Simulation summary

When V4P3 (Cmcm, orthorhombic) is calculated with DFT (r2SCAN), the modulus of rigidity is 110 GPa and the Young's modulus E is 269 GPa.
We ran DFT (r2SCAN) on Mn3CuAl4 (Pmmm) and found that its modulus of rigidity is 74 GPa and its Young's modulus E is 179 GPa.